We ran rev-vdW-DF2 on the band of the O-H stretch of hydrogen-bonded OH bonded to Si (one mode per cell) at the reacting site after the step Ta-O-H* + HfCl4 → Ta-O-HfCl3* + HCl (earlier: TaCl5 binds at O-H and loses Cl as HCl, then H2O replaces the grafted group's Cl with OH, releasing HCl (four times)) on hydroxylated α-cristobalite SiO2(101) (single silanols, 4.9 OH/nm²) (1.6 nm² per periodic cell) (remark: the product may have lower forms) and found that its mean length of the stretching bonds is 0.989 Å.
We ran r2SCAN+rVV10 on the band of the Hf-O stretch of OH bonded to Ge and Hf (mixed with the antisymmetric Hf-Cl stretch of Cl bonded to Hf; one mode per cell) at the reacting site after the step O-H* + HfCl4 → O-HfCl3* + HCl on dimerized Ge(100)-(2×1) slab with one Ge–OH and one Ge–H bond per dimer (all Ge–OH on the same side of the row) (1.3 nm² per periodic cell) (remark: the product may have lower forms) and found that its mean length of the stretching bonds is 2.210 Å, its Cartesian force constant between the bond's two atoms (along the bond) is 4.4 eV/Å² and its share of the named motion in the band is 57 %.
We ran rev-vdW-DF2 on the band of the In-O stretch of OH bonded to Ga and In (mixed with the Ga-O stretch of OH bonded to Ga and In; one mode per cell) at the reacting site after the step O-H* + AlMe3 → O-AlMe2* + CH4 on amorphous InGaZnO4 with 6.9 OH per nm² (1.2 nm² cell) (remark: one small patch, and a learned potential made the glass; the product may have lower forms) and found that its mean length of the stretching bonds is 2.114 Å.
We ran r2SCAN+rVV10 on the band of the symmetric C-H stretch of CH3 bonded to Ir (one mode per cell) at the reacting site before the step Me* + H* → CH4 (earlier: CH4 dissociates at a bond to H) on clean Ir(111) (1.0 nm² per periodic cell) and found that its mean length of the stretching bonds is 1.091 Å and its Cartesian force constant between the bond's two atoms (along the bond) is 30.5 eV/Å².
When the band of the Si-H stretch of SiH bonded to three Si (4 modes per cell) at the reacting site after the step Si-H* + Ru(EtCp)(dmpd) → Si-Ru(EtCp)* + Hdmpd (dmpd = 2,4-dimethylpentadienyl) on Si(100)-(2×1), with one H on each dimer atom (1.2 nm² cell) is calculated with DFT-PBEsol (remark: the product may have lower forms), the mean length of the stretching bonds is 1.510 Å.
We ran DFT-PBEsol on the band of the O-H stretch of OH bonded to three Y (one mode per cell) at the reacting site after the step O-H* + MoO2Cl2 → O-MoO2Cl* + HCl on hydroxylated (111) facet of bixbyite-structured Y2O3 with 3.1 bridged OH groups/nm² (1.9 nm² per periodic cell) (remark: the product may have lower forms) and found that its mean length of the stretching bonds is 0.971 Å.
We ran DFT-PBEsol on the band of the Hf-O stretch of O bonded to two Ga and Hf (mixed with the Ga-O stretch of O bonded to two Ga and Hf; skeletal bend at Ga bonded to five O; one mode per cell) at the reacting site after the step HfCl4 → HfCl3* + Cl* on Ga2O3(010) (β phase, clean surface) (1.4 nm² per periodic cell) (remark: other bonds also changed, which the equation doesn't show; the product may have lower forms) and found that its mean length of the stretching bonds is 2.017 Å.
We ran r2SCAN+rVV10 on the band of the Ga-O stretch of OH bonded to Ga (mixed with the antisymmetric Ga-N stretch of NH bonded to three Ga; 6 modes per cell) on GaN(10-10) with all Ga on-top sites singly occupied by OH and all N on-top sites by H (1.0 nm² per periodic cell) and found that its mean length of the stretching bonds is 1.828 Å and its Cartesian force constant between the bond's two atoms (along the bond) is 16.4 eV/Å².
We ran DFT-PBEsol on the band of the N-H stretch of weakly hydrogen-bonded NH bonded to two Si (one mode per cell) at the reacting site after the step N-H* + SiHCl3 → N-SiHCl2* + HCl on β-Si3N4(0001) with 6.0 NH2 and 6.0 NH per nm² (1.5 nm² cell) (remark: the product may have lower forms) and found that its mean length of the stretching bonds is 1.030 Å.
We ran r2SCAN+rVV10 on the band of the Mo-O stretch of O bonded to Mo and Ti (one mode per cell) at the reacting site before the step MoO2Cl* → MoO2* + Cl* (earlier: MoO2Cl2 dissociates at its bond to Cl) on clean (101) surface of anatase TiO2 (1.2 nm² per periodic cell) and found that its mean length of the stretching bonds is 1.748 Å and its Cartesian force constant between the bond's two atoms (along the bond) is 35.7 eV/Å².
When the band of the antisymmetric Hf-O stretch of OH bonded to two Hf (the higher in wavenumber of 2 such; one mode per cell) at the reacting site after the step O-HfCl3* + H2O → O-HfCl2(OH)* + HCl (earlier: HfCl4 binds at O-H and loses Cl as HCl) on amorphous HfO2 with 6.7 OH/nm² (1.2 nm² per periodic cell) is calculated with DFT-PBEsol (remark: one small patch, and a learned potential made the glass; the product may have lower forms), the mean length of the stretching bonds is 2.075 Å.
When the band of the antisymmetric C-H stretch of CH3 bonded to Mo and Si (2 modes per cell) at the reacting site before the step Cl* + SiMe3* → SiMe3Cl (earlier: SiMe3Cl dissociates at its bond to Cl) on clean Mo(110) (1.1 nm² per periodic cell) is calculated with rev-vdW-DF2, the mean length of the stretching bonds is 1.103 Å.
When the band of the W-O stretch of O bonded to Hf and W (one mode per cell) at the reacting site after the step HfCl4 → HfCl3* + Cl* on bare monoclinic WO3(001) (1.1 nm² cell) is calculated with r2SCAN+rVV10 (remark: the product may have lower forms), the mean length of the stretching bonds is 1.807 Å and the Cartesian force constant between the bond's two atoms (along the bond) is 28.1 eV/Å².
When the band of the O-H stretch of OH bonded to three La (3 modes per cell) at the reacting site after the step O-H* + MoO2Cl2 → O-MoO2Cl* + HCl on hydroxyl-covered (0001) facet of hexagonal-phase La2O3 (10.0 OH/nm²) (1.2 nm² per periodic cell) is calculated with DFT-PBEsol (remark: one of several forms of this termination; the product may have lower forms), the mean length of the stretching bonds is 0.973 Å.
When the band of the symmetric Rh-F stretch of F bonded to three Rh (one mode per cell) at the reacting site before the step F* + H* → HF (earlier: HF dissociates at a bond to H) on clean Rh(111) (1.0 nm² per periodic cell) is calculated with r2SCAN+rVV10, the mean length of the stretching bonds is 2.223 Å and the Cartesian force constant between the bond's two atoms (along the bond) is 2.6 eV/Å².
We ran rev-vdW-DF2 on the band of the less bonded S-H stretch of hydrogen-bonded SH2 bonded to Zn (2 modes per cell) at the reacting site before the step S-H* + MoO2Cl2 → S-MoO2Cl* + HCl on zinc-blende ZnS(110), with one H2S for each top Zn, a third of them split into SH and H (1.2 nm² cell) and found that its mean length of the stretching bonds is 1.378 Å.
We ran DFT-PBEsol on the band of the C-O stretch of CO bonded to W (the higher in wavenumber of 2 such; one mode per cell) at the reacting site after the step W(CO)6 → W(CO)5* + CO* on clean Ru(0001) (1.0 nm² per periodic cell) (remark: the product may have lower forms) and found that its mean length of the stretching bonds is 1.152 Å.
We ran r2SCAN+rVV10 on the band of the symmetric Cu-O stretch of O bonded to three Cu (mixed with the antisymmetric Ru-O stretch of O bonded to three Cu and Ru; one mode per cell) at the reacting site after the step RuO4 → RuO3* + O* on clean Cu(111) (0.9 nm² per periodic cell) (remark: the product may have lower forms) and found that its mean length of the stretching bonds is 1.867 Å, its Cartesian force constant between the bond's two atoms (along the bond) is 9.5 eV/Å² and its share of the named motion in the band is 70 %.
When the band of the Al-O stretch of OH bonded to Al (mixed with the bend of OH bonded to Al; 3 modes per cell) at the reacting site before the step O-H* + SiMe3(NMe2) → O-SiMe3* + HNMe2 on AlN(10-10), with one OH on each top Al and one H on each top N (0.9 nm² cell) is calculated with DFT-PBEsol, the mean length of the stretching bonds is 1.749 Å.
We ran DFT-PBEsol on the band of the Ge-H stretch of GeH bonded to three Si (one mode per cell) at the reacting site before the step O-H* + MoO2Cl2 → O-MoO2Cl* + HCl on Si0.5Ge0.5(100), with OH on each dimer's Si and H on its Ge, on alternate sides of the row (1.2 nm² cell) (remark: one random arrangement of the alloy) and found that its mean length of the stretching bonds is 1.551 Å.